Simulation summary

Q: What does r2SCAN+U+rVV10 give for monoclinic Mn₂SnBr₆ (#12)?
A: The formation energy is -1.09 eV/atom.

Task: estimate the r2SCAN result for the random-alloy phase of Ta₀.₇₃₃W₀.₂₆₇B (#63).
Answer: formation energy -0.75 eV/atom

Q: What does r2SCAN give for the random-alloy phase of Zn₀.₃₇₅Mg₀.₆₂₅Al₂O₄ (#227)?
A: The formation energy is -3.12 eV/atom.

Task: estimate the r2SCAN result for a random alloy of Ge0.75Ir0.25O2 (P42/mnm) (remark: Its Ir was calculated without spin, though such an ion may have a moment. In our three tests the state with spin was the lower, so these values may be a wrong state's).
Answer: formation energy -1.56 eV/atom

Task: estimate the r2SCAN result for marcasite-type RuAs₂ (#58).
Answer: formation energy -0.45 eV/atom

Q: What does r2SCAN+rVV10 give for rhombohedral Ba₂CuGe (#160)?
A: The formation energy is -0.40 eV/atom.

Q: What does r2SCAN give for the random-alloy phase of Co₀.₂₅Ni₀.₇₅Si (#198)?
A: The formation energy is -0.41 eV/atom.

Q: What does r2SCAN give for the random-alloy phase of Ta₀.₂₅Mn₀.₇₅B₂ (#191)?
A: The formation energy is -0.39 eV/atom.

Task: estimate the r2SCAN result for hexagonal GdTa₇O₁₉ (#188).
Answer: formation energy -3.20 eV/atom

Task: estimate the r2SCAN+rVV10 result for monoclinic Sb₂Te₅ (#12).
Answer: formation energy 0.02 eV/atom

Task: estimate the r2SCAN result for orthorhombic Nb₅B₆ (#65).
Answer: formation energy -0.84 eV/atom

Q: What does r2SCAN+rVV10 give for the random-alloy phase of Mg₀.₇₅₆Zn₀.₂₄₄Te (#216)?
A: The formation energy is -0.90 eV/atom.